Calculated properties

Within DFT-PBEsol, the (110) AuB2Zr2 surface (#65) (t_film = 6.1 Å) is found to have an E_surf of 2.78 J/m^2.

Within DFT-PBEsol, the (110) Pb3Se4Sn surface (#123) (t_film = 15.1 Å) (remark: doubtful) is found to have an E_surf of 0.19 J/m^2.

the (010) AsCoNi surface (#62) (t_film = 5.2 Å) was studied in DFT-HSE06 (remark: doubtful: it includes the strain energy of another functional's geometry), where its E_surf equals 1.76 J/m^2.

the (10-10) As2MoSc6 surface (#189) (t_film = 12.6 Å) was studied in PET-OMAD-S (machine-learned potential), where its E_surf equals 1.04 J/m^2.